Simulation summary

the reaction Rh(PF3)3* → Rh(PF3)2* + PF3* on Rh(111) by harmonic transition-state theory on rev-vdW-DF2 (remark: this method missed its lab check on barriers; the path may not begin at the reactant's pose; no saddle, as the path falls straight to the products) => log10 of the site-normalized backward rate constant in s⁻¹ at unit coverages, 300 °C 10.6